{"formula": "L12 ScRh3 (111)", "case": "slab thickness = 4.5 Å", "xc": "rVV10", "theoretical E_gap [eV]": 0.00}
{"formula": "Ge1 Si2 (100)", "sg": "I41/amd", "case": "7.8 Å layer with hydrogen surface passivation", "xc": "DFT-PBEsol", "theoretical E_gap [eV]": 1.10}